Simulation summary

Crystal; Theory; Remark; Result
Ama2 Sr2SnS4(100) on I-42d CuGaS2(110); r2SCAN+rVV10; -; "W_sep 0.699 J/m²; shortest interatomic distance across the interface 2.30 angstrom; interface dipole Δ -1.61 eV"
tantalum(V) nitride (110) covered by zinc thiogallate (100); r2SCAN+rVV10; -; "W_sep 0.692 J/m²; shortest interatomic distance across the interface 1.97 angstrom; interface dipole Δ 1.69 eV"
Fm-3m Ag(100) on P-4m2 HgCdTe2(001) [zincblende (100)]; r2SCAN+rVV10; this method failed a lab check: work of separation; W_sep 0.843 J/m²
copper dialuminide (211) covered by trinickel phosphide (100); r2SCAN+rVV10; -; "W_sep 3.39 J/m²; shortest interatomic distance across the interface 2.26 angstrom; CPD 0.637 eV"
palladium (001) on a titanium nitride (001) substrate; r2SCAN+rVV10; -; "W_sep 2.82 J/m²; interfacial work of adhesion (bounded above by 2γ of the metal) 2.82 J/m²; Young–Dupré contact angle 70.0 degrees; interfacial distance 2.09 angstrom"
titanium nitride (100) covered by titanium digermanide (111); r2SCAN+rVV10; -; "W_sep 1.07 J/m²; shortest interatomic distance across the interface 2.64 angstrom; CPD 1.61 eV"
Cmcm YSi(111) on P42/mnm ZnF2(110); r2SCAN+rVV10; this method failed a lab check: work of separation; W_sep 1.45 J/m²
yttrium tetraboride (100) covered by Co₂MnSn (111); r2SCAN+rVV10; -; "W_sep 4.08 J/m²; shortest interatomic distance across the interface 2.00 angstrom; CPD 0.222 eV"